Computed values

| formula | symmetry | case | functional | remark | result |
|---|---|---|---|---|---|
| Ti2NbMo3 | C2 | Cr substituting for Mo (next to 6 Mo, 4 Nb and 4 Ti), 1 in 12 | DFT-r2SCAN | - | lattice constant a 4.367 Å; lattice constant b 13.79 Å; lattice constant c 3.192 Å; mean distance from the doped site to its 14 nearest neighbours 2.921 Å; change in volume per atom -1.017 % |
| LuScS2Br2 | Pmm2 | ultrathin sheet, thickness 1 layer | DFT-r2SCAN | doubtful | ionization energy 7.05 eV |
| Mn5Ga6(001) slab | Immm | 11.8 Å thick layer | DFT-HSE06 | - | net magnetic moment 1.75 μB/atom |
| BaPd2InGe | P4/nmm | - | DFT-r2SCAN | - | volume 22.6 Å³/atom |
| Sc6SiS5 | C2/m | In_Si, 1/4 substitution | DFT-r2SCAN | - | density of states within about 0.4 eV of the Fermi level 0.432 states/eV per atom |
| Mg2Y3Sc | P4/mmm | neutral Y-on-Sc antisite, 54-atom cell, from the pure elements | DFT-PBEsol | - | formation energy -0.03 eV |
| Co5InAl4 | P4/mmm | (110) surface, 4.0 Å film | DFT-r2SCAN | doubtful | work function 4.49 eV |
| Sr2RhGa6 | P-3m1 | (10-10) surface, 20.8 Å film | TM | - | work function 2.70 eV |
| Ti3FeAl3Si2 | P31m | Ga substituting for Si, 1 in 6 | DFT-r2SCAN | - | lattice constant a 6.392 Å; lattice constant c 3.746 Å; mean distance from the doped site to its 9 nearest neighbours 2.657 Å; change in volume per atom 0.591 % |
| Sr5Au2Ag | Fmmm | Ni substituting for Au, 1 in 8 | DFT-r2SCAN | - | substitution energy 2.01 eV |
| CaMgGa3(100) slab | I-4m2 | 6.3 Å thick layer | DFT-HSE06 | doubtful: it includes the strain energy of another functional's geometry | surface energy 0.99 J/m2 |
| La2Pt3NiIn2 | P3m1 | neutral Ni-on-Pt antisite (next to 3 In, 4 La, 1 Ni and 3 Pt), 32-atom cell, from the pure elements | optB88-vdW | doubtful: it includes the strain energy of another functional's geometry | formation energy 1.30 eV |
| IrAu2Zn5 | I4/mmm | - | MACE-MPA-0 (machine-learned potential) | without LO-TO splitting | highest zone-center phonon frequency 169 cm-1 |
| MnFe3CoNi | P4mm | (110) surface, 3.5 Å film | HSEsol | doubtful | spin polarisation near the Fermi level -24.58 % |
| CoNi3Cu2Al6 | P4mm | - | PET-OMat-S (machine-learned potential) | - | bulk modulus 144 GPa |
| D019 Fe3Ga(10-10) slab | - | 13.2 Å thick layer | HSEsol | - | theoretical band gap 0.00 eV |
| W2V2S5Se3 | P3m1 | v_V[0] (next to 6 S), 36-atom simulation cell | rVV10 | doubtful | spin polarisation near the Fermi level -15.02 %; net spin moment of the cell 2.682 μB |
| RaAs2O6(10-11) slab | P-31m | 13.9 Å thick layer | r²SCAN+rVV10 | doubtful: the cell isn't fully relaxed | electron affinity 3.10 eV |
| TiNb2Mo | Fm-3m | (110) surface, 4.5 Å film | DFT-PBEsol | - | density of states within about 0.2 eV of the Fermi level 1.409 states/eV per atom |
| Ta2Pt2SiGe | Pm | - | MACE-MPA-0 (machine-learned potential) | - | volume 16.2 Å³/atom |
| SrTa4O11 | P6322 | Sc_Ta (site 1 of 2), 1/8 substitution | DFT-PBEsol | - | substitution energy 4.18 eV |
| Mn2Ni10AlGa3 | Amm2 | - | DFT-PBEsol | - | density 8.553 g/cm³; mean distance to the nearest neighbour 2.464 Å; lattice constant a 5.249 Å; lattice constant b 5.250 Å; lattice constant c 13.14 Å; mean distance from Ga to its 12 nearest neighbours 2.521 Å |
| Mg3Cd2BeS3Te3 | Cm | - | AK13 | - | median energy of the optical transitions 6.774 eV |
| ZrSe5 | Cmcm | - | rVV10 | - | formation energy -0.65 eV/atom |
| MnPd4Cu3Ni | Fmm2 | - | MACE-MPA-0 (machine-learned potential) | - | bulk modulus 150 GPa |
| CrB-type NiB | - | - | MS1 | - | density of states within about 0.4 eV of the Fermi level 0.289 states/eV per atom |
| Fr2Tl3I5 | C2/m | - | DFT-PBEsol | doubtful | hole mass (harmonic mean over directions) 0.771 m_e |
| Pd2Se3 | - | V_Pd[0] in a sheet, 20-atom simulation cell | DFT (LDA) | - | work function 5.42 eV |
| Cs3KAg2Sb2 | Pm | - | DSH | - | theoretical widest gap near the Fermi level 2.019 eV; theoretical gap between filled and empty levels 2.019 eV |
| demicheleite-(Br) (BiSBr) | - | Se_Br, 1/8 substitution | r²SCAN+D3(BJ) | - | lattice constant a 8.239 Å; lattice constant b 4.065 Å; lattice constant c 9.809 Å; mean distance from the doped site to its 2 nearest neighbours 2.929 Å; change in volume per atom -0.272 % |
| W4Ir4MnCo7 | Cm | far pair | DFT-PBEsol | - | density of states within about 0.4 eV of the Fermi level 0.821 states/eV per atom; spin polarisation near the Fermi level 0.45 %; net spin moment of the cell 1.855 μB; largest spin moment on one atom 0.333 μB; interaction energy of the pair (negative for attraction) 0.007 eV |
| MoPd6Al | P4/mmm | neutral Mo vacancy, 32-atom cell | OFR2 | - | density of states within about 0.4 eV of the Fermi level 0.605 states/eV per atom; net spin moment of the cell 0.000 μB; largest spin moment on one atom 0.000 μB |